When the band of the Ge-H stretch of GeH2 bonded to two Si (4 modes per cell) at the reacting site before the step H* + H* → H2(g) (with one atom from each of two neighbouring top atoms that aren't dimerised (GeH-H and GeH-H); each site atom also has an outer H) on Si(001)-(2×1):H surface (in-plane cell area of 2.4 nm²) is calculated with r²SCAN+rVV10 (remark: not checked against measurements; this method's intensities are noisy on Si and Ge, and weak ones by twofold or more), the infrared intensity (per cell, field normal to the surface) is 36 km/mol. We ran r²SCAN+rVV10 on the band of the antisymmetric N-H stretch of weakly hydrogen-bonded NH2 bonded to Si (3 modes per cell) at the reacting site before the step N-H* + HfCp(NMe2)3 → N-Hf(C5H5)(NMe2)2* + HNMe2 on β-Si3N4(0001) functionalized with NH2 at 6.0/nm² and NH at 6.0/nm² (in-plane cell area of 1.5 nm²) (remark: not checked against measurements) and found that its infrared intensity (per cell, field normal to the surface) is 11 km/mol. When the band of the bend of OH bonded to three Zn (the higher in wavenumber of 2 such; 9 modes per cell) on hydroxylated wurtzite ZnO(0001) surface at a bridging OH coverage of 5.6 nm⁻² (in-plane cell area of 1.1 nm²) is calculated with DFT-PBEsol (remark: not checked against measurements; the slab has an unscreened polarization field), the infrared intensity (per cell, field normal to the surface) is 5.1 km/mol. We ran r²SCAN+rVV10 on the band of the antisymmetric C-H stretch of CH3 bonded to In (4 modes per cell) at the reacting site after the step O-H* + InMe3 → O-InMe2* + CH4 on α-cristobalite SiO2(101) with a single-silanol density of 4.9 nm⁻² (in-plane cell area of 1.6 nm²) (remark: not checked against measurements; the product may have lower forms) and found that its infrared intensity (per cell, field normal to the surface) is 11 km/mol. We ran DFT-PBEsol on the band of the C-H stretch of CH3 bonded to N (the higher in wavenumber of 2 such; 2 modes per cell) at the reacting site before the step NMe2* + H* → HNMe2 (earlier: HNMe2 dissociates at a bond to H) on clean (0001) surface of ruthenium (in-plane cell area of 1.0 nm²) (remark: not checked against measurements) and found that its infrared intensity (per cell, field normal to the surface) is 40 km/mol. We ran DFT-PBEsol on the band of the bend of AsH bonded to Al and C (the higher in wavenumber of 2 such; one mode per cell) at the reacting site after the step AsH2C(CH3)3(g) → AsHC(CH3)3* + H* (at two bonded surface atoms (bare Al and bare As)) on clean AlAs(110) (in-plane cell area of 1.4 nm²) (remark: not checked against measurements; the product may have lower forms; rough, from few k-points) and found that its infrared intensity (per cell, summed over both in-plane directions) is 33 km/mol. We ran r²SCAN+rVV10 on the band of the umbrella of CH3 bonded to Si (3 modes per cell) at the reacting site after the step SiMe3(NMe2) → SiMe3* + NMe2* on bare monoclinic HfO2(-111) (1.3 nm² cell) (remark: not checked against measurements; the product may have lower forms) and found that its infrared intensity (per cell, field normal to the surface) is 14 km/mol. We ran DFT-PBEsol on the band of the skeletal bend at Ge bonded to three Ge and O (mixed with the Hf-O stretch of OH bonded to Ge and Hf; antisymmetric Hf-Cl stretch of Cl bonded to Hf; one mode per cell) at the reacting site after the step O-H* + HfCl4 → O-HfCl3* + HCl on Ge(100)-(2×1):H,OH (one of each per dimer, OH at the same end of every dimer in a row) (in-plane cell area of 1.3 nm²) (remark: not checked against measurements; the product may have lower forms) and found that its infrared intensity (per cell, field normal to the surface) is 1.3 km/mol. When the band of the N-H stretch of weakly hydrogen-bonded NH bonded to three Al (6 modes per cell) on AlN(10-10) slab with a single H adsorbed on every top-layer N and a single NH2 on every top-layer Al (in-plane cell area of 0.9 nm²) is calculated with rev-vdW-DF2 (remark: not checked against measurements), the infrared intensity (per cell, field normal to the surface) is 110 km/mol. We ran DFT-PBEsol on the band of the bend of OH bonded to two Al (the highest in wavenumber of 3 such; 6 modes per cell) at the reacting site before the step O-H* + HfCl4 → O-HfCl3* + HCl on hydroxylated alpha-Al2O3 (0001) carrying 15.3 × 10¹⁴ bridging OH/cm² (in-plane cell area of 1.4 nm²) (remark: not checked against measurements) and found that its infrared intensity (per cell, field normal to the surface) is 51 km/mol. We ran r²SCAN+rVV10 on the band of the antisymmetric Hf-Cl stretch of Cl bonded to Hf (2 modes per cell) at the reacting site after the step HfCl4 → HfCl3* + Cl* on bare Al(111) (1.1 nm² cell) (remark: not checked against measurements; the product may have lower forms) and found that its infrared intensity (per cell, field normal to the surface) is 2.9 km/mol. When the band of the rock of CH3 bonded to Si (mixed with the antisymmetric Si-C stretch of CH3 bonded to Si; the 2nd highest in wavenumber of 3 such; 2 modes per cell) at the reacting site after the step O-H* + SiMe3(NMe2) → O-SiMe3* + HNMe2 on ZrO2(-111) (monoclinic, hydroxylated, 4.5 bridging OH/nm²) (in-plane cell area of 1.3 nm²) is calculated with r²SCAN+rVV10 (remark: not checked against measurements; the product may have lower forms), the infrared intensity (per cell, field normal to the surface) is 0.0 km/mol. We ran DFT-PBEsol on the band of the bend of GeH bonded to two Ge and Si (2 modes per cell) at the reacting site after the step Si-H* + Hf(NMe2)4 → Si-Hf(NMe2)3* + HNMe2 on H-passivated Si0.5Ge0.5(100)-2×1 surface with one H atom per dimer atom (in-plane cell area of 1.2 nm²) (remark: not checked against measurements; one random arrangement of the alloy; the product may have lower forms) and found that its infrared intensity (per cell, field normal to the surface) is 0.2 km/mol. We ran rev-vdW-DF2 on the band of the symmetric Hf-Cl stretch of Cl bonded to Hf (one mode per cell) at the reacting site after the step O-H* + HfCl4 → O-HfCl3* + HCl on hydroxylated cubic bixbyite In2O3(111) at a bridging OH coverage of 3.4 per nm² (in-plane cell area of 1.8 nm²) (remark: not checked against measurements; noisy force constants; the product may have lower forms; less sure, as it couples to atoms that were held) and found that its infrared intensity (per cell, field normal to the surface) is 11 km/mol. We ran rev-vdW-DF2 on the band of the rock of CH3 bonded to C (mixed with the twist of CH2 bonded to C and S; the higher in wavenumber of 2 such; one mode per cell) at the reacting site after the step EtSH → SEt* + H* (EtSH dissociates at a bond to H) on bare Mo(110) (1.1 nm² cell) (remark: not checked against measurements; the product may have lower forms) and found that its infrared intensity (per cell, field normal to the surface) is 0.1 km/mol.